Calculated properties

When SrZnCdGeSi [C2] is calculated with r2SCAN meta-GGA (remark: doubtful: the cell and its end members may not have kept one structure), the ΔH_mix relative to SrZn₂GeSi (I4mm) and SrCd₂GeSi (I4mm) is 27.72 meV per atom.